Simulation summary

According to DFT-PBEsol, the tantalum-oxygen pair (Ta_Mo–O_S) in molybdenite (molybdenum disulfide) (P6_3/mmc, #194) (2H, expt. lattice constants, q = -1, Cs defect symmetry) has an oxygen–tantalum bond distance in the defect center of 2.059 Å.